rhombohedral Ag2Cu2Zn (space group R-3m, No. 166) | r²SCAN+rVV10 | formation energy: 0.06 eV/atom
tetragonal PrRhSi (space group P4/nmm, No. 129) | PBEsol | net magnetic moment: 0.77 μB/atom
NbMo2S3Se3 (space group P3m1) | GFN1-xTB (tight binding) (remark: doubtful: it relaxed to a cell whose proportions differ from the given one's by over 8%) | density of states within about 0.2 eV of the Fermi level: 0.511 states/eV per atom
AuInS2 (space group P42/m), -0.5% biaxial strain in the (001) plane | PBEsol (remark: doubtful: it relaxed to a cell whose proportions differ from the given one's by over 8%) | volume: 28.6 Å³/atom